DFT results

When the reaction HfCp(NMe2)3 → C11H22HfN3* + H* (by C-H scission; HfCp(NMe2)3 = (cyclopentadienyl)tris(dimethylamido)hafnium) at a full inhibitor layer of thiophene (bound by thiophene → C4H4S*; 2.7 per nm²) on bare W(110) slab (1.48 nm² cell, gas at 10 Pa) is calculated with transition-state theory on r2SCAN+rVV10 (remark: not checked against measurements; a product has no bond to the surface, and might desorb; with estimated vibrations), the common logarithm of the rate coefficient for the reverse process (per second) at 250 °C is 9.6. When Sc-doped rocksalt AlN with 12.5% of the cation sites substituted (stress-free, one quasi-random Al42Sc6N48 cell) is calculated with r2SCAN, the unit-cell dimension a is 4.109 angstrom. We ran HSE06 ΔSCF on r2SCAN geometries on a Ga atom (neighbours O at 1.74, 1.76 and 1.78 Å; nearest metal Ga at 3.07 Å; 2.49 Å from the defect) at an O vacancy (charge +2; the missing O was bonded to 1 In, 1 Ga and 1 Zn; nearest metals Zn at 2.2 Å, Ga at 2.5 Å, In at 2.7 Å, Ga at 3.2 Å and In at 3.4 Å) in amorphous InGaZnO4 (cooled at 3 K/ps) (remark: not checked against measurements; a learned potential made the glass; without the cell's charged background, about 0.2 eV higher per unit of positive charge) and found that its Ga 2p core-level shift (CLS) from the mean Ga binding energy in the pristine film is 1.06 eV. We ran r2SCAN+rVV10 on a full inhibitor layer of tris(dimethylamino)(methyl)silane (bound by SiMe(NMe2)3 + H* → SiC5H15N2* + C2H7N) on OH-terminated amorphous SiO<sub>2</sub> (4.1 OH nm⁻²) (1.45 nm² cell, 1.4 molecules per nm²) (remark: one patch of a glass that a learned potential made; the slab has a lower form) and found that its slab E<sub>HOMO</sub> (vacuum level = 0) is -4.87 eV and its lowest unoccupied eigenvalue of the slab, aligned to the vacuum level is -1.19 eV. We ran ωB97M-V//r2SCAN+rVV10 on the reaction O-H* + Hf(NMe2)4 → O-Hf(NMe2)3* + HNMe2 (Hf(NMe2)4 = tetrakis(dimethylamido)hafnium) at a full inhibitor layer of butanethiol (bound by BuSH + OH* → C4H9S* + H2O; 3.3 per nm²), less one molecule per cell, on amorphous HfO2 with 6.7 OH per nm² (1.19 nm² cell) (remark: not checked against measurements; one patch of a glass that a learned potential made; the separated products may be too high) and found that its reaction energy from the separated reactants to the separated products is -1.72 eV. When an isolated pair of neutral Ca and Cd atoms (lowest electronic state found, positive if the Cd end is positive) is calculated with scalar-relativistic r2SCAN, the dipole moment at R = 0.6 Å is -3.84 D, the dipole moment at R = 0.7 Å is -3.03 D, the dipole moment at R = 0.8 Å is -3.07 D, the dipole moment at R = 0.9 Å is -3.77 D, the dipole moment at R = 1 Å is -4.72 D and the dipole moment at R = 1.1 Å is -5.60 D. When a single Au adatom at an A step (with a square microfacet) of Ni(111) is calculated with transition-state theory on RPBE (remark: the same calculation in r2SCAN+rVV10 missed its lab check on barriers; only a scale, as the barrier is under 3 kT), the per-path rate constant for adatom hopping on the terrace at 25 °C is 6e+10 s⁻¹, the per-path rate constant for adatom hopping on the terrace at 100 °C is 1e+11 s⁻¹, the per-path rate constant for adatom hopping on the terrace at 250 °C is 2e+11 s⁻¹ and the per-path rate constant for adatom hopping on the terrace at 400 °C is 2.8e+11 s⁻¹. When interstitial Li (Li<sub>i</sub>) in beta-Si<sub>3</sub>N<sub>4</sub> (charge +1, no free-carrier scattering, averaged over directions) is calculated with HSE06 (partly with r2SCAN force constants) + T-matrix and Boltzmann transport (remark: the same calculation in r2SCAN missed its lab check on dopants that give free carriers; the defect's scattering is probably a little low; this method makes the pure crystal's conductivity far too high; a defect's relative effect may be much too large; rough, as an atom is too loosely held to be harmonic), the concentration of defects at which the phonon thermal conductivity at 300 K falls by 10% is 6e+19 per cm³. When the gas-phase dissociation BH(OtBu) → B(OtBu) + H is calculated with PBE0-D3(BJ)//ωB97X-D3(BJ) (remark: not checked against measurements), the energy required to break the bond at T = 0 K is 2.46 eV. We ran PBEsol on r2SCAN+rVV10 geometries on perovskite CaZrO3 ((001) film at -2% biaxial strain, space group P21/m, pseudocubic axes a ≤ b) (remark: not checked against measurements) and found that its avg. Ca Born effective charge (BEC, aa component) is 2.43 e, its bb component of the Born effective charge tensor averaged over Ca sites is 2.33 e, its mean Ca Born charge Z* parallel to the c axis is 2.46 e, its avg. Zr Born effective charge (BEC, aa component) is 5.92 e, its bb component of the Born effective charge tensor averaged over Zr sites is 5.75 e and its mean Zr Born charge Z* parallel to the c axis is 5.76 e. When W-site Cu (Cu<sub>W</sub>) in 2H-WSe<sub>2</sub> is calculated with HSE06 (remark: this method missed its lab check), the maximum stable charge state is 0.00 e and the lowest stable charge state is -2 e. We ran a mean-field microkinetic model on r2SCAN+rVV10//rev-vdW-DF2 (worse than guessing on published processes) on thermal ALD of NbSi2 on Si-terminated NbSi2(10-12) from NbCp(CO)4, then Si2Cl6, then H2 (doses: 10 Pa for 2 s then 100 Pa for 10 s then 100 Pa for 10 s, with 5 s purges) (remark: this model missed its lab check; the model has no sink for the precursor's carbon, so any that stays limits growth; saturation is unsure, as dense layers rebuild the surface; no growth of NbSi2, with solid C favoured; that may be false, as this functional puts deposition too far uphill) and found that its net growth per cycle (GPC) of Nb at 100 °C is 0.00 atoms/nm² and its net growth per cycle (GPC) of Si at 100 °C is 0.00 atoms/nm². We ran RPBE on r2SCAN geometries on vacancy-mediated Si diffusion in hexagonal Ti<sub>2</sub>AlN in No. 194 (on Al's site, paired with a vacancy of Al) (remark: the same calculation in r2SCAN missed its lab check; diffusion in real samples may be far faster) and found that its diffusion activation energy at the equilibrium vacancy concentration, bulk Al reference is 3.55 eV. When the aqueous cleavage of the Zn-O bond of Zn(OH)(H2O)2-OIn(OH)2(H2O) (a cluster model of an oxide of In, Ga, Zn or Sn, such as IGZO or ITO) by water (3 further explicit waters, in pure water, hydrolysis) is calculated with ωB97M-V/SMD//B3LYP-D4 (remark: this method missed its lab check; includes the metal's uptake of water; the metal may hold too few waters; forms with a further bridge, which can be much lower, were left out), the Gibbs free energy of the reactant complex relative to the separated reactants at 25 °C is -5.5 kJ mol⁻¹, the transition-state Gibbs energy with respect to the separated reactants (Zn–O scission, 25 °C) is 28.2 kJ mol⁻¹ and the ΔG of the product complex vs. separated reactants (25 °C) is 11.2 kJ mol⁻¹. We ran r2SCAN on the 36 In atoms in a-In–Ga–Zn–O with cation ratio In:Ga:Zn = 2:1:1 (defect-free, quenched sample 1) (remark: not checked against measurements; a learned potential made the glass) and found that its atom-to-atom spread (1σ) of the initial-state In 1s shift is 0.23 eV, its minimum initial-state ΔBE(In 1s) referenced to the average BE is -0.43 eV and its largest upward shift of the In 1s core-level binding energy from its site-averaged value (initial-state model) is 0.56 eV. When the gas-phase dissociative electron attachment e⁻ + TiCl4(NMe3) → TiCl3(NMe3) + Cl⁻ is calculated with PBE0-D3(BJ)//ωB97X-D3(BJ) (remark: not checked against measurements), the 0 K thermochemical limit for the reaction is -0.55 eV. We ran r2SCAN molecular dynamics on one impact of a neutral 4 eV Xe atom on bare (111) face of Pt (incident at 45° from the normal, on a line that passes 0.70 Å from Pt at the top and 1.57 Å from Pt at the top, slab at 0 K, depths below the host's highest atom, negative above it) (remark: one trajectory, not a mean) and found that its projectile kinetic energy at 1.3 fs is 4.05 eV, its projectile kinetic energy at 27.2 fs is 4.09 eV, its projectile kinetic energy at 53.7 fs is 4.11 eV, its projectile kinetic energy at 80.2 fs is 4.00 eV, its projectile kinetic energy at 107.5 fs is 3.53 eV and its projectile kinetic energy at 137.1 fs is 2.58 eV. When a Zn atom (in CH3Zn; bonded to C, and to 2 Si and 2 Ni of the surface) of reacted ZnMe2 (split into CH3Zn (on Ni and Si) and CH3 (on Si)) on clean (010)-oriented NiSi surface (Pnma convention, b shorter than a and c) (coverage 0.89 per nm²) is calculated with r2SCAN ΔSCF on r2SCAN+rVV10 geometries (remark: its lab check passed, but had no case like this; the thin slab distorts; the surface is metastable, as it has a lower form; its calibration, in a metal, may not carry over; other products may be lower), the Zn 2p3/2 XPS peak position on a Fermi-referenced binding-energy scale calibrated with one measured line is 1021.25 eV. When the reaction O-H* + Ta(NMe2)5 → O-Ta(NMe2)4* + HNMe2 (first ligand exchange) on hydroxylated α-Al<sub>2</sub>O<sub>3</sub>(0001) with 15.3 bridging OH/nm² (1.37 nm² cell) is calculated with rev-vdW-DF2//r2SCAN+rVV10 (remark: not checked against measurements; other bonds change too), the reaction energy from separated reactants to separated products is -0.07 eV. We ran RPBE//rev-vdW-DF2 on H-covered NiAl(110) surface with Al/Ni termination (atomic H adlayer) (0.94 nm² cell) (remark: not checked against measurements; the surface itself rearranges) and found that its mean reaction energy per adsorbate for forming the adlayer from H<sub>2</sub>(g), at 21.3 nm⁻² is 0.14 eV and its mean reaction energy per adsorbate for forming the adlayer from H<sub>2</sub>(g), at 23.4 nm⁻² is 0.19 eV. We ran LDA on rock salt GaN with In on 4.17% of the cation sites (stress-free, one quasi-random Ga46In2N48 cell) (remark: the same calculation in r2SCAN+rVV10 missed its lab check) and found that its relative energy with respect to the wurtzite phase is 867.7 meV per formula unit. When the formation of H<sub>2</sub>O and GeH(OH)<sub>2</sub>(OSiH<sub>3</sub>) from H<sub>2</sub>O<sub>2</sub> and GeH(OH)<sub>2</sub>(SiH<sub>3</sub>) in aqueous solution (undissociated molecules at 1 mol/L in pure water, no explicit solvent) is calculated with ωB97M-V/C-PCM//B3LYP-D4 (remark: checked against only a few measurements), the Gibbs free energy of reaction at 25 °C is -454.0 kJ mol⁻¹. We ran r2SCAN on wurtzite ZnO with Mg on 50% of the cation sites, with the dopants filling whole columns along c (stress-free, Zn24Mg24O48 cell, single domain) (remark: not checked against measurements) and found that its stiffness coefficient C11 is 206 GPa, its stiffness coefficient C12 is 115 GPa, its stiffness coefficient C13 is 102 GPa, its stiffness coefficient C33 is 185 GPa and its stiffness coefficient C44 is 47 GPa. When the band of the rock of NH3 bonded to Ga (mixed with the rock of NH2 bonded to Ga; wag of NH2 bonded to Ga; the lower in wavenumber of 2 such; 5 modes per cell) on GaN(0001), with NH2 on three in four of the top Ga atoms and NH3 on the rest (1.0 nm² cell) is calculated with PBEsol (remark: not checked against measurements; the slab has an unscreened polarization field; rough, from few k-points), the in-plane infrared intensity I<sub>x</sub> + I<sub>y</sub> per cell is 1100 km/mol. We ran optB88-vdW//rev-vdW-DF2 on the reaction Ti(Cp)* → Ti* + (Cp)* on N/Ti-terminated TiN(100) (remark: this method puts whole depositions too far uphill) and found that its Δ<sub>r</sub>E for separately adsorbed species is 1.63 eV. When N at the coincidence interface of Mo(001) with TiN(001) (one solute atom per 0.79 nm², matched at 8:9 surface cells, rotated by 45°, TiN strained by -0.7% and -0.7%) is calculated with PBEsol (remark: the same calculation in r2SCAN missed its lab check; an idealized interface, with no sites tried inside the TiN), the effect of solute on work of separation, per solute atom, Rice-Wang (positive = cohesion-enhancing, negative = embrittling), Mo-side fracture surface carrying the solute is -1.01 eV. When an isolated neutral V–Ir atom pair (lowest electronic state found, relative to the separate atoms) is calculated with scalar-relativistic PBE0 (remark: not checked against measurements), the interaction energy at a separation of 0.7 Å is 689.1 eV, the interaction energy at a separation of 0.8 Å is 389.2 eV and the interaction energy at a separation of 0.9 Å is 225.4 eV. When an O atom (bonded to 3 In and 1 Zn; 2.97 Å from the defect) at an O vacancy (charge +2; the missing O was bonded to 3 In and 2 Zn; nearest metals In at 2.0 Å, In at 2.4 Å, Zn at 2.5 Å, Zn at 2.7 Å and In at 2.7 Å) in amorphous InZnO_x (In/Zn = 1/1) is calculated with LAK on r2SCAN geometries (remark: such values missed their lab check; a learned potential made the glass), the oxygen-17 quadrupolar coupling C_Q is 2.13 MHz. We ran r2SCAN+rVV10 on a Ru atom (bonded to 4 O) of intact adsorbed RuO4 on Si(111), with one H on each top Si atom (coverage 0.87 per nm²) (remark: at best metastable, as a reacted form is lower; a bond of the surface opens) and found that its shortest Ru–O bond length is 1.67 angstrom, its length of the longest ruthenium–oxygen bond is 1.90 angstrom and its height relative to the topmost heavy atom of the surface before adsorption is 3.1 angstrom. We ran r2SCAN+rVV10 on tetragonal (P42/nmc) ZrO2 with Mg on 3.12% of the cation sites and compensating vacancies on 1.56% of the O sites (clamped to the polar phase's (001) plane at 0% biaxial strain, in its own lowest orientation, one quasi-random Zr31MgO63 cell) (remark: this method missed its lab check) and found that its ΔE relative to the polar Pca2_1 film is 22.3 meV per formula unit. When the elementary step CHNH<sub>2</sub>* + * → CHNH* + H* on Mo<sub>3</sub>Si(110) with Si termination is calculated with harmonic transition-state theory on rev-vdW-DF2 (remark: this method missed its lab check on barriers), the log10 of the forward rate coefficient in s⁻¹ at 200 °C is 2.9, the log10 of the forward rate coefficient in s⁻¹ at 300 °C is 4.8, the log10 of the forward rate coefficient in s⁻¹ at 400 °C is 6.1 and the log10 k<sub>b</sub> (s⁻¹ per site, unit coverages) at 300 °C is 6.5. When the gas-phase dissociative ionization e⁻ + GaMeI → GaI + CH3⁺ + 2 e⁻ is calculated with CCSD(T)//ωB97X-D3(BJ) (remark: not checked against measurements), the 0 K thermochemical limit for the reaction is 10.71 eV.